amorphous oxide of In and Ga in the atomic ratio 1:1, O atom (bonded to 1 In and 2 Ga; to 2 In and 2 Ga without the defect; 1.91 Å from the defect) at an O vacancy (charge +2; the missing O was bonded to 1 In and 2 Ga; nearest metals Ga at 2.3 Å, Ga at 2.3 Å, Ga at 2.6 Å, Ga at 2.8 Å and In at 3.1 Å) | DFT (r2SCAN) (remark: not checked against measurements; a learned potential made the glass; without the cell's charged background, about 0.2 eV higher per unit of positive charge; with the core hole its sign may differ) | initial-state O 1s binding-energy shift (relative to its element's mean in the defect-free film): 0.31 eV | initial-state O 1s binding-energy shift (relative to the same atom without the defect): 0.07 eV
amorphous Ga-Zn oxide (Ga:Zn = 5:1), O atom (bonded to 3 Ga and 1 Zn; 3.19 Å from the defect) at interstitial H (charge +1; as a hydroxyl; nearest metals Ga at 2.4 Å, Zn at 2.4 Å, Ga at 2.6 Å, Ga at 3.1 Å and Ga at 3.2 Å) | DFT (r2SCAN) (remark: not checked against measurements; a learned potential made the glass; without the cell's charged background, about 0.2 eV higher per unit of positive charge; with the core hole its sign may differ) | initial-state O 1s binding-energy shift (relative to its element's mean in the defect-free film): 0.90 eV | initial-state O 1s binding-energy shift (relative to the same atom without the defect): 0.62 eV
amorphous In-Ga-Zn-O (In:Ga:Zn = 1:3:2), O atom (bonded to 1 In and 2 Ga; 3.15 Å from the defect) at an O vacancy holding two H (charge +2; as one H on metal and a hydroxyl; the missing O was bonded to 2 In and 1 Ga; nearest metals Ga at 1.9 Å, In at 2.1 Å, In at 2.2 Å, Ga at 3.2 Å and Ga at 3.2 Å) | DFT (r2SCAN) (remark: not checked against measurements; a learned potential made the glass; without the cell's charged background, about 0.2 eV higher per unit of positive charge; with the core hole its sign may differ) | initial-state O 1s binding-energy shift (relative to its element's mean in the defect-free film): 0.58 eV | initial-state O 1s binding-energy shift (relative to the same atom without the defect): 0.19 eV
amorphous InGaZnO4 (cooled at 3 K/ps), O atom (bonded to 2 In, 1 Ga and 1 Zn; 2.97 Å from the defect) at an O vacancy holding one H (charge -1; as H on metal; the missing O was bonded to 2 In and 1 Ga; nearest metals Ga at 1.7 Å, In at 1.8 Å, In at 2.2 Å, Ga at 3.3 Å and Zn at 3.5 Å) | DFT (r2SCAN) (remark: not checked against measurements; a learned potential made the glass; it may ionize in a larger cell; metals trap two of the electrons, and in HSE06 such forms are almost never as stable as charge +1; without the cell's charged background, about 0.2 eV higher per unit of positive charge; with the core hole its sign may differ) | initial-state O 1s binding-energy shift (relative to its element's mean in the defect-free film): -0.10 eV | initial-state O 1s binding-energy shift (relative to the same atom without the defect): -0.17 eV
glassy In2O3, O atom (bonded to 3 In; to 4 In without the defect; 2.59 Å from the defect) at interstitial H (charge -1; as a hydroxyl; nearest metals In at 2.7 Å, In at 2.9 Å, In at 2.9 Å, In at 3.0 Å and In at 3.2 Å) | DFT (r2SCAN) (remark: not checked against measurements; a learned potential made the glass; the structure isn't a minimum in HSE06; it may ionize in a larger cell; metals trap two of the electrons, and in HSE06 such forms are almost never as stable as charge +1; includes a lasting rearrangement of the glass; without the cell's charged background, about 0.2 eV higher per unit of positive charge; with the core hole its sign may differ) | initial-state O 1s binding-energy shift (relative to its element's mean in the defect-free film): -0.36 eV | initial-state O 1s binding-energy shift (relative to the same atom without the defect): -0.32 eV
amorphous In-Ga-Zn-O (In:Ga:Zn = 4:1:1), O atom (bonded to 2 In and 1 Ga; to 3 In and 1 Ga without the defect; 3.64 Å from the defect) at interstitial H (charge -1; as a hydroxyl; nearest metals In at 2.3 Å, Zn at 2.4 Å, In at 2.5 Å, Zn at 2.5 Å and In at 2.7 Å) | DFT (r2SCAN) (remark: not checked against measurements; a learned potential made the glass; it may ionize in a larger cell; metals trap two of the electrons, and in HSE06 such forms are almost never as stable as charge +1; without the cell's charged background, about 0.2 eV higher per unit of positive charge; with the core hole its sign may differ) | initial-state O 1s binding-energy shift (relative to its element's mean in the defect-free film): -0.93 eV | initial-state O 1s binding-energy shift (relative to the same atom without the defect): -0.80 eV
amorphous In-Ga-Zn-O (In:Ga:Zn = 4:2:3), O atom (of a hydroxyl; neighbours In at 2.22 Å (which has 6 O), In at 2.29 Å (6 O), In at 2.36 Å (7 O); H at 0.971 Å; 0.97 Å from the defect) at interstitial H (charge +1; as a hydroxyl; nearest metals In at 2.7 Å, Ga at 2.7 Å, In at 2.8 Å, In at 2.8 Å and Ga at 3.2 Å) | DFT (r2SCAN) (remark: not checked against measurements; a learned potential made the glass; without the cell's charged background, about 0.2 eV higher per unit of positive charge; with the core hole its sign may differ) | initial-state O 1s binding-energy shift (relative to its element's mean in the defect-free film): 1.19 eV | initial-state O 1s binding-energy shift (relative to the same atom without the defect): 1.56 eV
amorphous In-Ga-Zn oxide (In:Ga:Zn = 2:1:1), O atom (bonded to 2 In and 1 Zn; 3.76 Å from the defect) at interstitial H (charge -1; as a hydroxyl; nearest metals Ga at 2.3 Å, Zn at 2.5 Å, In at 2.7 Å, In at 2.8 Å and Zn at 2.8 Å) | DFT (r2SCAN) (remark: not checked against measurements; a learned potential made the glass; it may ionize in a larger cell; metals trap two of the electrons, and in HSE06 such forms are almost never as stable as charge +1; includes a lasting rearrangement of the glass; without the cell's charged background, about 0.2 eV higher per unit of positive charge; with the core hole its sign may differ) | initial-state O 1s binding-energy shift (relative to its element's mean in the defect-free film): -0.02 eV | initial-state O 1s binding-energy shift (relative to the same atom without the defect): 0.23 eV
amorphous In-Zn oxide (In:Zn = 2:1), O atom (bonded to 2 In and 2 Zn; 3.06 Å from the defect) at an O vacancy (charge 0; the missing O was bonded to 2 In and 2 Zn; nearest metals In at 1.7 Å, Zn at 2.2 Å, In at 2.4 Å, Zn at 2.6 Å and Zn at 3.3 Å) | DFT (r2SCAN) (remark: not checked against measurements; a learned potential made the glass; with the core hole its sign may differ) | initial-state O 1s binding-energy shift (relative to its element's mean in the defect-free film): 0.06 eV | initial-state O 1s binding-energy shift (relative to the same atom without the defect): 0.10 eV
amorphous oxide of In and Ga in the atomic ratio 1:5, O atom (bonded to 2 Ga; to 3 Ga without the defect; 3.50 Å from the defect) at interstitial H (charge +1; as a hydroxyl; nearest metals Ga at 2.3 Å, Ga at 2.4 Å, Ga at 2.5 Å, Ga at 2.8 Å and Ga at 3.4 Å) | DFT (r2SCAN) (remark: not checked against measurements; a learned potential made the glass; includes a lasting rearrangement of the glass; without the cell's charged background, about 0.2 eV higher per unit of positive charge; with the core hole its sign may differ) | initial-state O 1s binding-energy shift (relative to its element's mean in the defect-free film): -0.39 eV | initial-state O 1s binding-energy shift (relative to the same atom without the defect): -0.17 eV
amorphous In-Ga-Zn-O (In:Ga:Zn = 2:1:2), O atom (bonded to 1 In, 1 Ga and 2 Zn; 3.52 Å from the defect) at an O vacancy (charge 0; the missing O was bonded to 2 In and 2 Zn; nearest metals Zn at 1.6 Å, Zn at 1.7 Å, In at 1.9 Å, In at 2.6 Å and Ga at 3.4 Å) | DFT (r2SCAN) (remark: not checked against measurements; a learned potential made the glass; with the core hole its sign may differ) | initial-state O 1s binding-energy shift (relative to its element's mean in the defect-free film): -0.02 eV | initial-state O 1s binding-energy shift (relative to the same atom without the defect): -0.16 eV
amorphous oxide of In and Ga in the atomic ratio 1:2, O atom (bonded to 1 In and 2 Ga; 3.83 Å from the defect) at interstitial H (charge -1; as a hydroxyl; nearest metals Ga at 2.5 Å, In at 2.6 Å, Ga at 2.6 Å, In at 2.8 Å and Ga at 2.9 Å) | DFT (r2SCAN) (remark: not checked against measurements; a learned potential made the glass; metals trap two of the electrons, and in HSE06 such forms are almost never as stable as charge +1; includes a lasting rearrangement of the glass; without the cell's charged background, about 0.2 eV higher per unit of positive charge; with the core hole its sign may differ) | initial-state O 1s binding-energy shift (relative to its element's mean in the defect-free film): 0.06 eV | initial-state O 1s binding-energy shift (relative to the same atom without the defect): -0.17 eV
amorphous In-Ga-Zn-O (In:Ga:Zn = 1:1:2), O atom (bonded to 2 In and 2 Zn; 3.49 Å from the defect) at interstitial H (charge -1; as H on metal; nearest metals Zn at 1.7 Å, Zn at 1.8 Å, Ga at 2.2 Å, Zn at 2.9 Å and Zn at 3.1 Å) | DFT (r2SCAN) (remark: not checked against measurements; a learned potential made the glass; usually not the lowest form at this charge; includes a lasting rearrangement of the glass; without the cell's charged background, about 0.2 eV higher per unit of positive charge; with the core hole its sign may differ) | initial-state O 1s binding-energy shift (relative to its element's mean in the defect-free film): -0.32 eV | initial-state O 1s binding-energy shift (relative to the same atom without the defect): -0.01 eV
amorphous oxide of In and Zn in the atomic ratio 1:1, O atom (bonded to 1 In and 3 Zn; 3.67 Å from the defect) at interstitial H (charge -1; as a hydroxyl; nearest metals In at 2.3 Å, In at 2.7 Å, Zn at 2.8 Å, In at 2.8 Å and Zn at 3.0 Å) | DFT (r2SCAN) (remark: not checked against measurements; a learned potential made the glass; it may ionize in a larger cell; metals trap two of the electrons, and in HSE06 such forms are almost never as stable as charge +1; includes a lasting rearrangement of the glass; without the cell's charged background, about 0.2 eV higher per unit of positive charge; with the core hole its sign may differ) | initial-state O 1s binding-energy shift (relative to its element's mean in the defect-free film): -0.08 eV | initial-state O 1s binding-energy shift (relative to the same atom without the defect): -0.06 eV
amorphous In-Ga-Zn oxide (In:Ga:Zn = 2:1:3), O atom (bonded to 1 In, 1 Ga and 2 Zn; 2.58 Å from the defect) at interstitial H (charge -1; as H on metal; nearest metals Zn at 1.6 Å, Zn at 1.9 Å, Zn at 2.8 Å, Zn at 3.0 Å and In at 3.1 Å) | DFT (r2SCAN) (remark: not checked against measurements; a learned potential made the glass; the structure isn't a minimum in HSE06; usually not the lowest form at this charge; without the cell's charged background, about 0.2 eV higher per unit of positive charge; with the core hole its sign may differ) | initial-state O 1s binding-energy shift (relative to its element's mean in the defect-free film): -0.12 eV | initial-state O 1s binding-energy shift (relative to the same atom without the defect): -0.09 eV
amorphous In-Ga-Zn-O (In:Ga:Zn = 5:1:6), O atom (bonded to 2 In and 2 Zn; 3.57 Å from the defect) at interstitial H (charge +1; as a hydroxyl; nearest metals In at 2.5 Å, In at 2.7 Å, In at 2.7 Å, Zn at 2.8 Å and Zn at 3.0 Å) | DFT (r2SCAN) (remark: not checked against measurements; a learned potential made the glass; without the cell's charged background, about 0.2 eV higher per unit of positive charge; with the core hole its sign may differ) | initial-state O 1s binding-energy shift (relative to its element's mean in the defect-free film): -0.23 eV | initial-state O 1s binding-energy shift (relative to the same atom without the defect): 0.02 eV
amorphous In-Ga-Zn-O (In:Ga:Zn = 5:1:3), O atom (bonded to 3 In and 1 Zn; 3.05 Å from the defect) at an O vacancy holding two H (charge +2; as one H on metal and a hydroxyl; the missing O was bonded to 3 In and 1 Zn; nearest metals In at 2.0 Å, In at 2.5 Å, In at 2.6 Å, Zn at 2.6 Å and In at 3.6 Å) | DFT (r2SCAN) (remark: not checked against measurements; a learned potential made the glass; without the cell's charged background, about 0.2 eV higher per unit of positive charge; with the core hole its sign may differ) | initial-state O 1s binding-energy shift (relative to its element's mean in the defect-free film): 0.33 eV | initial-state O 1s binding-energy shift (relative to the same atom without the defect): 0.14 eV
amorphous In-Ga-Zn-O (In:Ga:Zn = 2:2:1), O atom (bonded to 3 In; to 3 In and 1 Zn without the defect; 3.21 Å from the defect) at interstitial H (charge +1; as a hydroxyl; nearest metals Zn at 2.5 Å, Zn at 2.7 Å, Ga at 2.8 Å, In at 2.8 Å and In at 2.9 Å) | DFT (r2SCAN) (remark: not checked against measurements; a learned potential made the glass; without the cell's charged background, about 0.2 eV higher per unit of positive charge; with the core hole its sign may differ) | initial-state O 1s binding-energy shift (relative to its element's mean in the defect-free film): -0.33 eV | initial-state O 1s binding-energy shift (relative to the same atom without the defect): 0.24 eV
amorphous In-Ga-Zn oxide (In:Ga:Zn = 3:2:1), O atom (bonded to 3 In and 1 Ga; 3.33 Å from the defect) at an O vacancy holding one H (charge -1; as H on metal; the missing O was bonded to 2 In and 2 Ga; nearest metals In at 2.0 Å, In at 2.3 Å, Ga at 2.3 Å, Ga at 2.3 Å and In at 2.9 Å) | DFT (r2SCAN) (remark: not checked against measurements; a learned potential made the glass; it may ionize in a larger cell; metals trap two of the electrons, and in HSE06 such forms are almost never as stable as charge +1; without the cell's charged background, about 0.2 eV higher per unit of positive charge; with the core hole its sign may differ) | initial-state O 1s binding-energy shift (relative to its element's mean in the defect-free film): 0.09 eV | initial-state O 1s binding-energy shift (relative to the same atom without the defect): -0.11 eV
amorphous In-Ga-Zn-O (In:Ga:Zn = 2:3:1), O atom (bonded to 1 In and 2 Ga; 2.86 Å from the defect) at an O vacancy holding one H (charge +1; as H on metal; the missing O was bonded to 2 In, 1 Ga and 1 Zn; nearest metals Ga at 1.8 Å, In at 2.1 Å, Zn at 2.5 Å, In at 2.5 Å and In at 3.6 Å) | DFT (r2SCAN) (remark: not checked against measurements; a learned potential made the glass; without the cell's charged background, about 0.2 eV higher per unit of positive charge; with the core hole its sign may differ) | initial-state O 1s binding-energy shift (relative to its element's mean in the defect-free film): 0.03 eV | initial-state O 1s binding-energy shift (relative to the same atom without the defect): 0.07 eV
amorphous oxide of In and Ga in the atomic ratio 3:1, O atom (bonded to 3 In; 3.83 Å from the defect) at interstitial H (charge -1; as H on metal; nearest metals In at 1.8 Å, In at 2.0 Å, Ga at 2.4 Å, In at 2.9 Å and In at 3.5 Å) | DFT (r2SCAN) (remark: not checked against measurements; a learned potential made the glass; usually not the lowest form at this charge; includes a lasting rearrangement of the glass; without the cell's charged background, about 0.2 eV higher per unit of positive charge; with the core hole its sign may differ) | initial-state O 1s binding-energy shift (relative to its element's mean in the defect-free film): -0.53 eV | initial-state O 1s binding-energy shift (relative to the same atom without the defect): 0.13 eV
amorphous In-Ga-Zn oxide (In:Ga:Zn = 1:3:6), O atom (bonded to 1 In, 1 Ga and 2 Zn; 3.58 Å from the defect) at interstitial H (charge -1; as a hydroxyl; nearest metals Zn at 2.3 Å, Zn at 2.4 Å, Ga at 2.4 Å, Zn at 2.7 Å and Zn at 2.9 Å) | DFT (r2SCAN) (remark: not checked against measurements; a learned potential made the glass; metals trap two of the electrons, and in HSE06 such forms are almost never as stable as charge +1; without the cell's charged background, about 0.2 eV higher per unit of positive charge; with the core hole its sign may differ) | initial-state O 1s binding-energy shift (relative to its element's mean in the defect-free film): 0.42 eV | initial-state O 1s binding-energy shift (relative to the same atom without the defect): 0.04 eV
amorphous In-Ga-Zn oxide (In:Ga:Zn = 3:1:2), O atom (bonded to 2 In and 1 Ga; to 2 In, 1 Ga and 1 Zn without the defect; 2.36 Å from the defect) at an O vacancy (charge 0; the missing O was bonded to 2 In and 1 Ga; nearest metals In at 1.7 Å, In at 1.9 Å, Ga at 2.3 Å, In at 3.3 Å and In at 3.7 Å) | DFT (r2SCAN) (remark: not checked against measurements; a learned potential made the glass; it may ionize in a larger cell; with the core hole its sign may differ) | initial-state O 1s binding-energy shift (relative to its element's mean in the defect-free film): -0.27 eV | initial-state O 1s binding-energy shift (relative to the same atom without the defect): 0.18 eV
amorphous oxide of Ga and Zn in the atomic ratio 1:5, O atom (bonded to 1 Ga and 2 Zn; 3.01 Å from the defect) at an O vacancy (charge +2; the missing O was bonded to 4 Zn; nearest metals Zn at 2.4 Å, Zn at 2.5 Å, Zn at 2.5 Å, Zn at 2.7 Å and Zn at 3.6 Å) | DFT (r2SCAN) (remark: not checked against measurements; a learned potential made the glass; without the cell's charged background, about 0.2 eV higher per unit of positive charge; with the core hole its sign may differ) | initial-state O 1s binding-energy shift (relative to its element's mean in the defect-free film): 0.11 eV | initial-state O 1s binding-energy shift (relative to the same atom without the defect): 0.22 eV
amorphous oxide of In and Zn in the atomic ratio 1:3, O atom (bonded to 4 Zn; 2.89 Å from the defect) at an O vacancy holding one H (charge +1; as H on metal; the missing O was bonded to 1 In and 3 Zn; nearest metals In at 1.9 Å, Zn at 2.0 Å, Zn at 2.0 Å, Zn at 2.3 Å and Zn at 3.4 Å) | DFT (r2SCAN) (remark: not checked against measurements; a learned potential made the glass; includes a lasting rearrangement of the glass; without the cell's charged background, about 0.2 eV higher per unit of positive charge; with the core hole its sign may differ) | initial-state O 1s binding-energy shift (relative to its element's mean in the defect-free film): 0.29 eV | initial-state O 1s binding-energy shift (relative to the same atom without the defect): 0.30 eV
amorphous In-Ga-Zn-O (In:Ga:Zn = 10:1:1), O atom (bonded to 3 In and 1 Zn; 3.91 Å from the defect) at an O vacancy (charge 0; the missing O was bonded to 3 In; nearest metals In at 2.0 Å, In at 2.1 Å, In at 2.3 Å, In at 2.9 Å and Zn at 3.2 Å) | DFT (r2SCAN) (remark: not checked against measurements; a learned potential made the glass; it may ionize in a larger cell; with the core hole its sign may differ) | initial-state O 1s binding-energy shift (relative to its element's mean in the defect-free film): 0.11 eV | initial-state O 1s binding-energy shift (relative to the same atom without the defect): 0.00 eV
amorphous In-Ga-Zn-O (In:Ga:Zn = 1:1:4), O atom (bonded to 2 In and 1 Zn; 2.56 Å from the defect) at an O vacancy holding one H (charge -1; as H on metal; the missing O was bonded to 1 In, 1 Ga and 1 Zn; nearest metals Ga at 2.0 Å, In at 2.1 Å, Zn at 2.4 Å, In at 3.2 Å and Zn at 3.5 Å) | DFT (r2SCAN) (remark: not checked against measurements; a learned potential made the glass; it may ionize in a larger cell; metals trap two of the electrons, and in HSE06 such forms are almost never as stable as charge +1; without the cell's charged background, about 0.2 eV higher per unit of positive charge; with the core hole its sign may differ) | initial-state O 1s binding-energy shift (relative to its element's mean in the defect-free film): -0.44 eV | initial-state O 1s binding-energy shift (relative to the same atom without the defect): 0.04 eV
amorphous oxide of In and Zn in the atomic ratio 1:2, O atom (bonded to 1 In and 3 Zn; 3.26 Å from the defect) at an O vacancy holding two H (charge 0; as two H on metals; the missing O was bonded to 2 In and 2 Zn; nearest metals Zn at 1.9 Å, In at 2.1 Å, In at 2.2 Å, Zn at 3.0 Å and Zn at 3.3 Å) | DFT (r2SCAN) (remark: not checked against measurements; a learned potential made the glass; with the core hole its sign may differ) | initial-state O 1s binding-energy shift (relative to its element's mean in the defect-free film): 0.14 eV | initial-state O 1s binding-energy shift (relative to the same atom without the defect): 0.04 eV
glassy Ga2O3, O atom (bonded to 2 Ga; 3.07 Å from the defect) at an O vacancy holding one H (charge +1; as H on metal; the missing O was bonded to 4 Ga; nearest metals Ga at 1.8 Å, Ga at 2.1 Å, Ga at 2.2 Å, Ga at 2.3 Å and Ga at 3.4 Å) | DFT (r2SCAN) (remark: not checked against measurements; a learned potential made the glass; without the cell's charged background, about 0.2 eV higher per unit of positive charge; with the core hole its sign may differ) | initial-state O 1s binding-energy shift (relative to its element's mean in the defect-free film): -0.90 eV | initial-state O 1s binding-energy shift (relative to the same atom without the defect): 0.17 eV
amorphous In-Ga-Zn oxide (In:Ga:Zn = 1:2:1), O atom (bonded to 3 Ga; 2.59 Å from the defect) at an O vacancy (charge 0; the missing O was bonded to 3 Ga; nearest metals Ga at 1.6 Å, Ga at 1.6 Å, Ga at 2.4 Å, Ga at 3.2 Å and Zn at 3.4 Å) | DFT (r2SCAN) (remark: not checked against measurements; a learned potential made the glass; with the core hole its sign may differ) | initial-state O 1s binding-energy shift (relative to its element's mean in the defect-free film): 0.44 eV | initial-state O 1s binding-energy shift (relative to the same atom without the defect): -0.19 eV